Computed values

## Ge (Fd-3m) with Sn on 1.56% of the Ge sites (6.8×10²⁰ cm⁻³), periodic array of neutral dopants, at the undoped r2SCAN lattice, no spin-orbit coupling, conduction band edge taken at L
LAK on r²SCAN geometries results
remark: not checked against measurements
valence-band shift ΔEv relative to the undoped crystal, aligned at the host cores: 0.022 eV
unfolded spectral weight of the valence band maximum: 99 %
projection of the VBM state onto Sn: 2.6 %
doping-induced conduction band edge shift (aligned at the host cores): 0.017 eV
unfolded spectral weight of the conduction band minimum: 98 %
Sn share of the CB edge: 0.7 %

## F-43m SiGe host with bismuth incorporated at 1.56% of the silicon lattice positions (3.7×10²⁰ cm⁻³), long-range-ordered alloy, regularly spaced neutral dopants, constrained to the pristine r2SCAN cell, no SO coupling
TASK on r²SCAN geometries results
remark: not checked against measurements
valence-band shift ΔEv relative to the undoped crystal, aligned at the host cores: -0.013 eV
unfolded spectral weight of the valence band maximum: 99 %
projection of the VBM state onto Bi: 1.4 %
doping-induced conduction band edge shift (aligned at the host cores): -0.058 eV
unfolded spectral weight of the conduction band minimum: 87 %
Bi share of the CB edge: 4.4 %

## F-43m SiGe host with indium incorporated at 3.7% of the silicon lattice positions (8.7×10²⁰ cm⁻³), long-range-ordered alloy, regularly spaced neutral dopants, constrained to the pristine r2SCAN cell, no SO coupling
r²SCAN results
remark: not checked against measurements
valence-band shift ΔEv relative to the undoped crystal, aligned at the host cores: 0.244 eV
unfolded spectral weight of the valence band maximum: 80 %
projection of the VBM state onto In: 8.5 %
doping-induced conduction band edge shift (aligned at the host cores): 0.056 eV
unfolded spectral weight of the conduction band minimum: 97 %
In share of the CB edge: 1.6 %

## S-substituted GaN (P63mc, N-site dopant fraction 1.39%, dopant density 6.1×10²⁰ cm⁻³), neutral dopants in a periodic supercell, undoped r2SCAN lattice parameters, without SOC
LAK on r²SCAN geometries results
remark: not checked against measurements
valence-band shift ΔEv relative to the undoped crystal, aligned at the host cores: -0.024 eV
unfolded spectral weight of the valence band maximum: 99 %
projection of the VBM state onto S: 0.4 %
doping-induced conduction band edge shift (aligned at the host cores): -0.008 eV
unfolded spectral weight of the conduction band minimum: 99 %
S share of the CB edge: 0.5 %

## nitrogen-doped Si3Ge (P-4m2) containing 7.5×10²⁰ cm⁻³ of substitutional N_Ge (6.25% of that sublattice), ordered alloy, periodic array of neutral dopants, at the undoped r2SCAN lattice, site symmetry m, no spin-orbit coupling
LAK on r²SCAN geometries results
remark: not checked against measurements; another form is close in energy, and other methods may prefer it
valence-band shift ΔEv relative to the undoped crystal, aligned at the host cores: -0.048 eV
unfolded spectral weight of the valence band maximum: 88 %
projection of the VBM state onto N: 2.0 %
VBM exchange splitting ΔEex (minority − majority): -0.019 eV
doping-induced conduction band edge shift (aligned at the host cores): -0.023 eV
unfolded spectral weight of the conduction band minimum: 69 %

## F-43m GaAs host with beryllium incorporated at 3.7% of the gallium lattice positions (8.1×10²⁰ cm⁻³), neutral dopants in a periodic supercell, undoped r2SCAN lattice parameters, without SOC
HSE06 on r²SCAN geometries results
remark: not checked against measurements
valence-band shift ΔEv relative to the undoped crystal, aligned at the host cores: 0.084 eV
unfolded spectral weight of the valence band maximum: 99 %
projection of the VBM state onto Be: 0.6 %
doping-induced conduction band edge shift (aligned at the host cores): 0.075 eV
unfolded spectral weight of the conduction band minimum: 97 %
Be share of the CB edge: 0.4 %

## 3C-SiC (F-43m) with Te on 3.7% of the Si sites (1.8×10²¹ cm⁻³), periodic array of neutral dopants, at the undoped r2SCAN lattice, site symmetry -43m, no spin-orbit coupling
LAK on r²SCAN geometries results
remark: not checked against measurements; another form is close in energy, and other methods may prefer it
valence-band shift ΔEv relative to the undoped crystal, aligned at the host cores: -0.115 eV
unfolded spectral weight of the valence band maximum: 98 %
projection of the VBM state onto Te: 0.8 %
doping-induced conduction band edge shift (aligned at the host cores): -0.342 eV
unfolded spectral weight of the conduction band minimum: 97 %
Te share of the CB edge: 15 %

## F-43m InAs host with silicon incorporated at 3.12% of the indium lattice positions (5.6×10²⁰ cm⁻³), neutral dopant repeated periodically, cell clamped at the dopant-free r2SCAN+rVV10 lattice, SO coupling ignored
r²SCAN results
remark: not checked against measurements
valence-band shift ΔEv relative to the undoped crystal, aligned at the host cores: -0.057 eV
unfolded spectral weight of the valence band maximum: 97 %
projection of the VBM state onto Si: 0.3 %
doping-induced conduction band edge shift (aligned at the host cores): -0.120 eV
unfolded spectral weight of the conduction band minimum: 95 %
Si share of the CB edge: 2.1 %

## F-43m InAs host with carbon incorporated at 3.12% of the arsenic lattice positions (5.6×10²⁰ cm⁻³), neutral dopant repeated periodically, cell clamped at the dopant-free r2SCAN+rVV10 lattice, SO coupling ignored
HSE06 on r²SCAN geometries results
remark: not checked against measurements
valence-band shift ΔEv relative to the undoped crystal, aligned at the host cores: 0.047 eV
unfolded spectral weight of the valence band maximum: 98 %
projection of the VBM state onto C: 1.9 %
doping-induced conduction band edge shift (aligned at the host cores): -0.057 eV
unfolded spectral weight of the conduction band minimum: 97 %
C share of the CB edge: 2.2 %

## Si-doped InAs (F-43m, 6.25% of As sites substituted, 1.1×10²¹ cm⁻³), neutral dopant repeated periodically, cell clamped at the dopant-free r2SCAN+rVV10 lattice, SO coupling ignored
r²SCAN results
remark: not checked against measurements
valence-band shift ΔEv relative to the undoped crystal, aligned at the host cores: 0.157 eV
unfolded spectral weight of the valence band maximum: 95 %
projection of the VBM state onto Si: 6.4 %
doping-induced conduction band edge shift (aligned at the host cores): 0.192 eV
unfolded spectral weight of the conduction band minimum: 98 %
Si share of the CB edge: 2.5 %

## Fd-3m Si with [As_Si] = 1.5×10²¹ cm⁻³ (3.12% of lattice sites), neutral dopants in a periodic supercell, undoped r2SCAN lattice parameters, without SOC
LAK on r²SCAN geometries results
remark: not checked against measurements
valence-band shift ΔEv relative to the undoped crystal, aligned at the host cores: -0.102 eV
unfolded spectral weight of the valence band maximum: 99 %
projection of the VBM state onto As: 3.0 %
doping-induced conduction band edge shift (aligned at the host cores): -0.116 eV
unfolded spectral weight of the conduction band minimum: 93 %
As share of the CB edge: 7.2 %

## Ti-doped InGaZnO4 (R3m, 4% of Ga sites, 4.9×10²⁰ cm⁻³), Ga and Zn ordered into separate layers, periodic impurities in the neutral charge state, lattice vectors from r2SCAN before doping, SOC off
LAK on r²SCAN geometries results
remark: not checked against measurements
valence-band shift ΔEv relative to the undoped crystal, aligned at the host cores: -0.020 eV
unfolded spectral weight of the valence band maximum: 96 %
projection of the VBM state onto Ti: 0.1 %
doping-induced conduction band edge shift (aligned at the host cores): 0.027 eV
unfolded spectral weight of the conduction band minimum: 99 %
Ti share of the CB edge: 0.3 %